DFT results

## 3C-carborundum in F-43m, no. 216, point defect Pt_i, in the q = +2 charge state
DFT-PBEsol results
remark: from a small supercell, whose images affect the defect strongly
minimum platinum–carbon separation r_min: 1.87 Å
spring constant for stretching between platinum and the closest carbon atom: 25.4 eV/Å²
Pt–C distance (2nd to 3rd nearest C atoms): 2.15 Å
Pt–C stretching force constant for the 2nd to 3rd nearest C atoms: 9.6 eV/Å²
nearest-neighbor Pt–Si distance (2 Si atoms): 2.20 Å
Pt–Si bond-stretching force constant (2 nearest Si neighbours): 16.2 eV/Å²